When a W atom (bonded to 6 F, and to O of the surface) of intact adsorbed WF6 on hydroxylated MgO(111) surface with 13.1 bridging OH groups per nm² (coverage 1.09 × 10¹⁴ cm⁻²) is calculated with r2SCAN+rVV10 (remark: at best metastable, as a reacted form is lower; a bond of the surface opens), the distance from W to its nearest bonded F neighbour is 1.87 angstrom, the longest W–F bond length is 2.01 angstrom, the length of the W-O bond to the substrate is 1.84 angstrom and the Δz above the uppermost heavy atom of the adsorbate-free surface is 2.2 angstrom.
When a W atom (in F5W; bonded to 5 F, and to O of the surface) of the adsorbed product of the step O-H* + WF6 → O-WF5* + HF on hydroxylated wurtzite ZnO(10-10) with 3.0 terminal OH, 3.0 bridging OH and 3.0 H2O per nm² (coverage 0.75 × 10¹⁴ cm⁻²) is calculated with r2SCAN+rVV10 (remark: the product may have lower forms), the distance from W to its nearest bonded F neighbour is 1.84 angstrom, the longest W–F bond length is 1.92 angstrom, the length of the W-O bond to the substrate is 1.76 angstrom and the Δz above the uppermost heavy atom of the adsorbate-free surface is 1.7 angstrom.